Computed values

crystal; symmetry; system; functional; remark; result
Hf3GeO8(001) surface; #121; -; r2SCAN; -; surface energy 1.38 J/m²
LaMgGa; #189; -; r²SCAN+rVV10; -; bulk modulus 54 GPa
MgAgIn14; #123; -; linear response in r²SCAN; -; electron-phonon coupling λ 1.03
CsDyBeTe3(010) surface; #63; -; r²SCAN+rVV10; 4f levels left out; ionization potential 2.46 eV
BeSnSb2; I-42d; temperature: 300, mass of: Be, mass: 24.3; Boltzmann equation in r²SCAN+rVV10, with Be's mass set to 24.3; -; "share of the lattice thermal conductivity that is tunnelling between modes at 300 K by the Boltzmann equation in r2SCAN, with one element's mass changed 0.54 %; share of the heat-carrying phonons' scattering that is by four-phonon collisions at 300 K by the Boltzmann equation in r2SCAN, with one element's mass changed 9.8 %; free path beyond which half of the heat is carried at 300 K by the Boltzmann equation in r2SCAN, with one element's mass changed 285.8 nm; lattice thermal conductivity along a at 300 K by the Boltzmann equation in r2SCAN, with one element's mass changed 19.12 W/(m K); lattice thermal conductivity along b at 300 K by the Boltzmann equation in r2SCAN, with one element's mass changed 19.12 W/(m K); lattice thermal conductivity along c at 300 K by the Boltzmann equation in r2SCAN, with one element's mass changed 16.94 W/(m K)"
LaPdSb; P63/mmc; -; r²SCAN+rVV10; -; energy of formation -1.26 eV per atom
AgCuCdSiSe4; #82; -; r2SCAN; -; static permittivity 11.1
Zr6Tc5Au; #164; spin-orbit: if heavy; the Boltzmann equation for a metal (on r²SCAN's electron-phonon coupling, with PBEsol's spin-orbit correction); -; "phonon-limited resistivity at 300 K in r2SCAN, with any correction for spin-orbit coupling 14.23 μΩ cm; phonon-limited resistivity at 300 K along the best direction 12.95 μΩ cm; ratio of the highest to the lowest resistivity by direction 1.37; mean free path of electrons at 300 K in r2SCAN, with any correction for spin-orbit coupling 13.3 nm; Drude lifetime of the electrons at 300 K in r2SCAN, with any correction for spin-orbit coupling 19.4 fs; resistivity at 300 K of a square wire 8 nm wide in r2SCAN, with any correction for spin-orbit coupling 31.0 μΩ cm"
LiCu3Ge; #11; -; r2SCAN; -; net moment 0.00 μB per atom
Al2MoO6; P42/mnm; -; r2SCAN; -; "lattice thermal conductivity along a at 300 K by the Boltzmann equation in r2SCAN 12.04 W/(m K); lattice thermal conductivity along b at 300 K by the Boltzmann equation in r2SCAN 12.04 W/(m K); lattice thermal conductivity along c at 300 K by the Boltzmann equation in r2SCAN 9.76 W/(m K); free path beyond which half of the heat is carried at 300 K by the Boltzmann equation in r2SCAN 30.6 nm; mean lattice thermal conductivity with one isotope of each element at 300 K by the Boltzmann equation in r2SCAN 11.46 W/(m K); share of the heat-carrying phonons' scattering that is by four-phonon collisions at 300 K by the Boltzmann equation in r2SCAN 4.7 %"
SrLaMgSbO6; #7; -; r2SCAN; -; bulk modulus 141 GPa
BaY2O4; Pnma; -; r2SCAN; -; "Debye mean of the sound speeds 3.69 km/s; highest sound speed in any direction 6.73 km/s; lowest sound speed in any direction 3.13 km/s; acoustic impedance of a polycrystal 34.8 MRayl; least lattice thermal conductivity at 300 K by Cahill's model 0.98 W/(m K)"
CeTeO5; #15; -; HSE06; -; energy of formation -1.98 eV per atom
Mn3As; #63; j: 0.65, double counting: fixed, bands: r2scan, kelvin: 600; r²SCAN+DMFT at 600 K with J = 0.65 eV and a fixed double counting; -; "resistivity's change with a tenth of the assumed scattering rate 0.00 %; paramagnet's power factor at 600 K by DMFT 0.0 μW/(cm K²); paramagnet's electronic thermal conductivity at 600 K by DMFT 7.4 W/(m K)"
Cd5OS4; #119; -; derived from AMSET without the carriers' screening of phonons (r²SCAN's bands fitted to HSE06's, with spin-orbit coupling), and from the phonons' Boltzmann equation (r²SCAN+rVV10); -; peak figure of merit with electrons at 600 K for the lattice scaled from 300 K 0.094
Ti2Ta2C3; #12; -; the bands' velocities (r²SCAN, with PBEsol's spin-orbit correction); -; plasma energy in r2SCAN, with any correction for spin-orbit coupling 2.53 eV
MoPt2-type VPt2; #71; -; r²SCAN, from the Fermi surface; -; mean plasma frequency 4.26 eV
Ca6ZrO8; #225; temperature: 300; PBEsol; -; lattice thermal conductivity along c at 300 K by the Boltzmann equation in PBEsol 6.69 W/(m K)
inverse spinel magnesium orthostannate(001) surface; #74; -; r2SCAN; -; surface energy 1.40 J/m²
Mg2HgF6; #162; -; r2SCAN; -; "lattice thermal conductivity along a at 300 K by the Boltzmann equation in r2SCAN 4.86 W/(m K); lattice thermal conductivity along b at 300 K by the Boltzmann equation in r2SCAN 4.86 W/(m K); lattice thermal conductivity along c at 300 K by the Boltzmann equation in r2SCAN 3.80 W/(m K); free path beyond which half of the heat is carried at 300 K by the Boltzmann equation in r2SCAN 18.1 nm; mean lattice thermal conductivity with one isotope of each element at 300 K by the Boltzmann equation in r2SCAN 4.52 W/(m K); share of the heat-carrying phonons' scattering that is by four-phonon collisions at 300 K by the Boltzmann equation in r2SCAN 9.0 %"
CaCuGe2; #63; -; r2SCAN; -; volume 19.0 Å³ per atom
InGaO3 II; -; elements: metals; r2SCAN; -; energy of the cheapest swap of two unlike atoms 0.90 eV
PbCl2-type BaBrCl; Pnma; -; PBEsol, with HSE06's band energies; -; "momentum relaxation time of holes 4 fs; hole mobility from full matrix elements, along the best axis 5 cm²/(V s); size of the Seebeck coefficient with 10¹⁸ holes per cm³, by that model 530 μV/K; holes' density-of-states mass on HSE06's bands 1.48 mₑ; weighted electron mobility, the mobility times the density-of-states mass to the power 3/2 8 cm²/(V s); weighted hole mobility, the mobility times the density-of-states mass to the power 3/2 7 cm²/(V s)"
VWNi6; Pmm2; -; r2SCAN; -; "spin polarisation of the current, negative for the minority spin 0.00 %; lowest plasma frequency of any direction 2.39 eV; highest plasma frequency of any direction 4.07 eV; resistivity times mean free path 13.6 10⁻¹⁶ Ω m²; resistivity times mean free path, along the best axis 8.8 10⁻¹⁶ Ω m²; resistivity times mean free path, along the worst axis 22.4 10⁻¹⁶ Ω m²"
SnN2; Pa-3; (201) surface; r2SCAN; -; surface energy 1.89 J/m²
Pb7SeBr12; R-3; -; HSE06; -; calculated band gap 2.79 eV
MgCdSe2; #122; temperature: 300; r²SCAN+rVV10; -; "lattice thermal conductivity in its best direction at 300 K by the Boltzmann equation in r2SCAN 5.18 W/(m K); mean lattice thermal conductivity with one isotope of each element at 300 K by the Boltzmann equation in r2SCAN 5.30 W/(m K); share of the heat-carrying phonons' scattering that is by four-phonon collisions at 300 K by the Boltzmann equation in r2SCAN 19.4 %; free path beyond which half of the heat is carried at 300 K by the Boltzmann equation in r2SCAN 123.5 nm; lattice thermal conductivity along a at 300 K by the Boltzmann equation in r2SCAN 5.18 W/(m K); lattice thermal conductivity along b at 300 K by the Boltzmann equation in r2SCAN 5.18 W/(m K)"
BaLa2PdO5; #127; -; r2SCAN; -; "lattice thermal conductivity along a at 300 K by the Boltzmann equation in r2SCAN 2.59 W/(m K); lattice thermal conductivity along b at 300 K by the Boltzmann equation in r2SCAN 2.59 W/(m K); lattice thermal conductivity along c at 300 K by the Boltzmann equation in r2SCAN 2.59 W/(m K); free path beyond which half of the heat is carried at 300 K by the Boltzmann equation in r2SCAN 5.7 nm; mean lattice thermal conductivity with one isotope of each element at 300 K by the Boltzmann equation in r2SCAN 2.60 W/(m K); share of the heat-carrying phonons' scattering that is by four-phonon collisions at 300 K by the Boltzmann equation in r2SCAN 11.9 %"
Sr3Ge2O7; #139; -; BSE on r²SCAN; -; "linear dichroism of the O K edge 1.21 Mb; depth of the O K edge's first peak under the conduction band by the Bethe-Salpeter equation -2.0 eV"
Cu2TeSe3; Cc; -; r2SCAN; -; "Debye mean of the sound speeds 1.94 km/s; highest sound speed in any direction 3.94 km/s; lowest sound speed in any direction 1.09 km/s; acoustic impedance of a polycrystal 19.9 MRayl; least lattice thermal conductivity at 300 K by Cahill's model 0.46 W/(m K)"
MnCo3Ge2; #164; -; r²SCAN+DMFT at 600 K with a fixed double counting, paramagnetic, from the conductivity under 0.5 eV; -; plasma energy of the conductivity under 0.5 eV by DMFT 3.63 eV
CuAlGeS4; #82; -; HSE06; -; net moment 0.00 μB per atom